Calculated properties

formula; space group; case; method; remark; me* [m_0]
Hf2SnGeO8; Cmmm; -; r²SCAN; -; 0.37
Zn3Se2Te; I-4m2; -; WC+SOC; -; 0.07
zircon-type BiVO4; -; biaxial ε∥ = -1.6%, (100) plane; r²SCAN; -; 1.32
Ag2HfBr5I; I4mm; -; rev-vdW-DF2; -; 0.35
C6H3F3; C2/c; under 3 GPa; r2SCAN+D3(BJ)-ATM; -; 2.78
C14H12Br4; P-1; under 1.5 GPa; r2SCAN+D3(BJ); -; 0.89
Ti2SiGeO8; I-4m2; on the lattice of Zr2SiGeO8; r²SCAN; doubtful; 4.27
Sc3GaAl2N6; Cm; uniaxially strained by +1.6% along [001], zero transverse strain; r²SCAN; -; 0.81
CsRbAgAs; P2_1/m; -; HSE; -; 0.31
Na3Ca3Sb2Bi; P-62m; -; HSE; -; 0.13
Al3B2P5; I-4m2; -; GGA-PBEsol; -; 0.36
C18H4F4N4S4; P-1; under 2 GPa; rVV10; doubtful; 1.53
SnSi2O6; C222; at the lattice parameters of Si2GeO6; GGA-PBEsol; -; 0.63
In3Al3P4As2; P3m1; -; AM05; -; 0.10
Al2TeSe2; P1; at the lattice parameters of Ga2TeSe2; GGA-PBEsol; doubtful; 0.39
NaAgTa2N4; P1; under 8 GPa; GGA-PBEsol; -; 0.51